First-principles data

Crystal  Space group  System  Functional  DOS within ~0.4 eV of EF [states/eV per atom]
orthorhombic Hf₃Co₄Ni₂Si₆  F222  -  PW91  0.622
orthorhombic W₃ReSe₈  Pmm2  -  rev-vdW-DF2  0.206
trigonal WMo₂N₃  P3̄m1  -  r2SCAN  0.435
tetragonal PtCo₂NiSi₈  P4/mmm  at 4 GPa  PBEsol  0.222